First-principles data

compound & system & theory & remark & combined Bader charge of the gas-phase-derived atoms in the adsorbed product state [e] \\
\hline
bare β-Si3N4(0001) & reaction BCl3 → BCl2* + Cl* (dissociative adsorption), 1.50 nm² cell & r²SCAN+rVV10 & charges from the smooth valence density & 0.02 \\